First-principles data

| formula | space group | system | method | result |
|---|---|---|---|---|
| Ni2 Se2 Tl1 | I4/mmm | NSP calculation | r²SCAN+rVV10 | shear modulus μ 15.9 GPa; Young modulus 43.2 GPa |
| Ta5Ga3 | I4/mcm | - | PBE | theoretical density 13.65 g/cm3; energy relative to the most stable decomposition products 13 meV per atom; cohesion energy 6.32 eV per atom; N(E_F) 0.58 per eV per atom |
| Ba1 La1 Te4 | P4/nbm | - | PBE | volume 36.3 Å³ per atom |
| Li4NbSe2Cl3 | P63/mmc | - | HSE06 | calculated direct gap E_g^dir 1.60 eV |